Computed values

w-GaN:La with La at 16.7% of cation sites, (0001) film, biaxial strain ε = -1%, one quasi-random cation arrangement in a Ga40La8N48 cell; PBEsol (remark: not checked against measurements); kt²: 1.8 %
short-circuited Mo(110)/wurtzite AlN(0001)/Mo(110) capacitor, MFM stack with abrupt interfaces, single-domain FE of 8 cation layers, BCC molybdenum strained to the FE lattice; HSE06 band edges on the r2SCAN+rVV10 line-up (remark: this method missed its lab check); electron Schottky barrier height with polarization pointing away from the interface: 2.38 eV; φBn at the interface where P points from the film into the electrode: 3.01 eV; EF − EV at the interface that the polarisation points away from: 3.31 eV; hole Schottky barrier height with polarization pointing toward the interface: 2.67 eV
monoclinic HfO2 [P21/c], C on O's site next to Si on Hf's site, charge +2, on the O site with 3 Hf at 2.04 to 2.14 Å; r²SCAN (remark: such values missed their lab check); initial-state chemical shift of the O 1s binding energy with respect to the defect-free host, averaged over 2 atoms located 3.1 Å from the center of the defect: 0.52 eV; initial-state O 1s core-level binding-energy shift relative to the perfect crystal (single atom 3.4 Å from the defect center, lower value of the 2 inequivalent sites at that distance): 0.30 eV; initial-state ΔEB(O 1s) w.r.t. perfect crystal (one atom at r = 3.4 Å from defect center, higher-valued of 2 site types at this r): 0.53 eV; O 1s binding energy shift relative to defect-free bulk in the initial-state approximation (single atom 3.5 Å from the defect centre): 0.74 eV; O 1s binding energy shift relative to defect-free bulk in the initial-state approximation (single atom 4.2 Å from the defect centre): 0.36 eV; O 1s binding energy shift relative to defect-free bulk in the initial-state approximation (single atom 5.3 Å from the defect centre): 0.66 eV
amorphous In-Ga-Zn oxide (In:Ga:Zn = 4:2:3), O atom (bonded to 1 Ga and 3 Zn; 2.72 Å from the defect) at an O vacancy holding one H (charge -1; as H on metal; the missing O was bonded to 2 In and 2 Zn; nearest metals In at 2.1 Å, Zn at 2.2 Å, Zn at 2.3 Å, In at 2.4 Å and In at 2.8 Å); HSE06 on r2SCAN geometries (remark: such values missed their lab check; a learned potential made the glass; it may ionize in a larger cell; metals trap two of the electrons, and in HSE06 such forms are almost never as stable as charge +1); C_Q (e²qQ/h) of ¹⁷O: -1.80 MHz
(11-20) 180° domain wall in wurtzite SiC, {11-20} inversion domain boundary, biaxially strained by -4% in the plane normal to [0001]; PBEsol (remark: not checked against measurements); domain wall energy density: 661.9 mJ/m²; energy barrier for domain-wall motion by one step, per unit area: 688.7 mJ/m²; polarisation change across the domain wall: 420.9 μC cm⁻²
reaction SiH3CH3* → CH3* + SiH3* on Si-terminated IrSi(011) (axes b < a < c); optB88-vdW//rev-vdW-DF2 (remark: not checked against measurements); reaction energy at infinite separation of the adsorbed species: -1.36 eV
reduced-density amorphous SiO2, one CH4 molecule, diffusion bottleneck of a single cell, in an Si9O9 ring, centered 2.62 Å from the closest atom of the guest-free glass, closest contact d(H–O) = 2.24 Å; r2SCAN on r2SCAN+rVV10 geometries (remark: not checked against measurements; the glass is a bond-switching model); permeation barrier (highest point on the lowest-barrier path through the glass, relative to the free gas): 0.25 eV; diffusion energy barrier ΔE_diff (top of the easiest pathway through the glass, with the lowest-energy site as zero): 0.35 eV
bixbyite In2O3 [Ia-3], Zr on In's site next to a vacancy of In, charge -2, on the In site with 6 O at 2.18 Å and the In site with 6 O at 2.13 to 2.23 Å, atom: O with 3 In at 2.04 to 2.13 Å, 2.5 Å from the defect; r²SCAN; QTAIM atomic charge of O in the ground state: -1.25 e; Δq_Bader(O) relative to the pristine bulk: 0.04 e
bare (111) face of copper, HfCl4 adsorbed on a full inhibitor layer of butanethiol (bound by BuSH → C4H9S* + ½ H2; 6.1 per nm²), supercell area of 1.48 nm²; transition-state theory on optB88-vdW//r2SCAN+rVV10 (remark: not checked against measurements; with estimated vibrations); log10(k_des/s⁻¹) for molecular desorption at 150 °C: 12.5
a-InZnO (In:Zn = 1:1), O atom (neighbours In at 2.05 Å (which has 5 O), In at 2.09 Å (5 O), In at 2.18 Å (6 O); 2.54 Å from the defect) at an O vacancy (charge 0; the missing O was bonded to 4 In; nearest metals In at 1.9 Å, In at 2.1 Å, In at 2.2 Å, In at 2.4 Å and Zn at 3.5 Å); r²SCAN (remark: such values missed their lab check; a learned potential made the glass; it may ionize in a larger cell); C_Q (e²qQ/h) of ¹⁷O: -3.59 MHz; electric-field-gradient (EFG) asymmetry η: 0.42
(2,4-dimethylpentadienyl)(ethylcyclopentadienyl)ruthenium adsorbed on Ru(0001), with a quarter layer of O in hcp hollows (2×2), molecular adsorbate, areal density 0.99 nm⁻²; r2SCAN+rVV10 (remark: not checked against measurements); adsorption energy (negative if bound): -1.59 eV
short-circuited CoSi2/o-HfO2/CoSi2 heterostructure (polar Pca2_1 phase, Si-terminated electrodes, all layers (111)-oriented), 6 cation planes thick, fluorite-type CoSi2 strained to fit the film, abrupt single-domain model, polarization counted from cubic fluorite, planes counted from the interface that the polarization points away from; r2SCAN+rVV10 (remark: not checked against measurements; the electrode is strained by up to 5.3%); layer-averaged cation Bader charge (cation layer 1): 2.59 e; layer-averaged cation Bader charge (cation layer 2): 2.66 e; layer-averaged cation Bader charge (cation layer 3): 2.66 e; layer-averaged cation Bader charge (cation layer 4): 2.66 e; layer-averaged cation Bader charge (cation layer 5): 2.66 e; layer-averaged cation Bader charge (cation layer 6): 2.56 e